Simulation summary

Q: What does transition-state theory on r²SCAN+rVV10 give for the reaction O-H* + CoCp2 → O-Co(C5H5)* + CpH (CoCp2 = bis(cyclopentadienyl)cobalt) at a full inhibitor layer of bis(dimethylamino)dimethylsilane (bound by SiMe2(NMe2)2 + H* → SiC4H12N* + C2H7N; 0.7 per nm²) on methylated amorphous SiO2 (a model of SiOCH), with 2.8 Si-CH3 and 1.4 OH per nm² (1.45 nm² cell, gas at 10 Pa) (remark: not checked against measurements; one patch of a glass that a learned potential made; the slab may have a lower form; with estimated vibrations)?
A: The Arrhenius activation energy for desorption of the gaseous product at 250 °C is 1.17 eV, the log10 of the frequency factor for desorption of the gaseous product in s⁻¹ at 250 °C is 19.2 and the log10 k_des (k_des in s⁻¹) for the gaseous product at 250 °C is 7.9.

Q: What does unimolecular rate theory on CCSD(T)//PBE0-D3(BJ) give for gaseous CH2CCCCH2 (10 Pa partial pressure, N2 buffer gas at 100 Pa) (remark: the same calculation in ωB97M-V missed its lab check on main-group rates; faster routes may be missing)?
A: The log10 of the upper limit to the total single-step unimolecular decomposition rate in s⁻¹ at 100 °C is -30.1, the log10 of the upper limit to the total single-step unimolecular decomposition rate in s⁻¹ at 200 °C is -20.1, the log10 of the upper limit to the total single-step unimolecular decomposition rate in s⁻¹ at 300 °C is -13.6, the log10 of the upper limit to the total single-step unimolecular decomposition rate in s⁻¹ at 400 °C is -9.0 and the lower bound on the temperature at which the total one-step unimolecular decomposition rate reaches 0.01 s⁻¹ is 645 °C.

Q: What does transition-state theory on HSE06-D3(BJ)//r²SCAN+rVV10 give for HfI4 adsorbed on a-Al2O3 with an OH site density of 7.2 sites/nm² (1.11 nm² periodic slab model) (remark: not checked against measurements; includes a surface proton's move; one patch of a glass that a learned potential made; the slab has a lower form)?
A: The Ea(molecular desorption, 250 °C) in the Arrhenius rate law is 2.80 eV, the log10 of the molecular desorption rate constant in s⁻¹ at 150 °C is -14.6, the log10 of the molecular desorption rate constant in s⁻¹ at 250 °C is -8.2, the log10 of the molecular desorption rate constant in s⁻¹ at 350 °C is -3.8 and the log10 of the molecular desorption rate constant in s⁻¹ at 450 °C is -0.7.

Q: What does B2GP-PLYP-D3(BJ)//ωB97X-D3(BJ) give for the gas-phase ion-pair formation e⁻ + Hf(NMe2)2 → Hf(NMe2)⁺ + NMe2⁻ + e⁻ (remark: not checked against measurements)?
A: The thermodynamic threshold (T = 0 K) is 9.36 eV.

Q: What does harmonic transition-state theory on rev-vdW-DF2 give for CH3F* → CH3* + F* on Ru(0001) (remark: this method missed its lab check on barriers)?
A: The log₁₀ of the forward rate constant kf (s⁻¹) at 200 °C is -0.2, the log₁₀ of the forward rate constant kf (s⁻¹) at 300 °C is 1.8, the log₁₀ of the forward rate constant kf (s⁻¹) at 400 °C is 3.3, the log10 kb (s⁻¹ per site, unit coverages) at 300 °C is -8.7 and the log₁₀ of the surface reaction probability per collision from the gas phase at 300 °C is -10.5.

Q: What does HSE06 (partly with r²SCAN force constants) + T-matrix and Boltzmann transport give for a Ga dopant on a Be site in wurtzite beryllium oxide (defect charge +1, concentration 1e20 cm⁻³, carrier-phonon scattering not included) (remark: the same calculation in r2SCAN missed its lab check on dopants that give free carriers; the defect's scattering is probably a little low)?
A: The κL (⊥ c, 300 K) is 181 W/(m K) and the phonon thermal conductivity parallel to the c-axis at T = 300 K is 187 W/(m K).

Q: What does HSE06 (relaxed in HSE06) give for V_O in amorphous In-Ga-Zn-O (In:Ga:Zn = 2:1:3 at. ratio) (162-atom model no. 1) (remark: a learned potential made the glass; not checked against measurements; corrected for the glass's own relaxation)?
A: The long-range migration barrier from the lowest-energy site, charge state +2 is 1.74 eV.

Q: What does rev-vdW-DF2 give for the reaction Ti(CH3CH(CH3)O)2(NH3)* → Ti(CH3CH(CH3)O)2* + NH3* on N/Ti-terminated TiN(100) (remark: this method puts whole depositions too far uphill)?
A: The ΔrE for separately adsorbed species is -0.01 eV.

Q: What does r2SCAN give for (Ca, Ge)-codoped w-AlN with Ca on 16.7% and Ge on 16.7% of cation sites (fully relaxed, single Al32Ca8Ge8N48 SQS)?
A: The vL along c at constant D is 9.13 km/s.

Task: estimate the r²SCAN+rVV10 result for interstitial C at the coincidence interface of C54 TiSi2(001) with two sheets of graphene (most stable site, one solute atom per 0.59 nm², matched at 1:4 surface cells, rotated by 0.1°, graphene strained by -2.8% and -3.4%, with a the shortest axis and c the longest) (remark: an idealized interface, with no sites tried inside the graphene).
Answer: shortest C–Si interatomic distance involving the solute 1.80 Å, shortest C–Ti interatomic distance involving the solute 2.12 Å, Bader charge of solute C -2.53 e, Hirshfeld magnetic moment of the C solute 0.00 μ_B and site volume of the C solute from Voronoi tessellation 11.0 Å3

Task: estimate the ωB97M-V result for the gas-phase reaction Si2H6 → SiH4 + SiH2.
Answer: absolute value of the TS imaginary frequency 321 cm⁻¹, dTS(Si-H), breaking bond 1.654 Å, r‡(Si–Si), breaking bond 2.414 Å and Si-H separation at the saddle point for the nascent bond 1.708 Å

Task: estimate the LDA on r²SCAN geometries result for 1/2[1-10](111) slip in indium phosphide in F-43m, cubic (shuffle-set slip, εzz = −3% (z along the slip-plane normal), with the work term for the corresponding constant stress) (remark: not checked against measurements).
Answer: unstable stacking fault energy γ_usf with in-plane relaxation also allowed 746 mJ/m²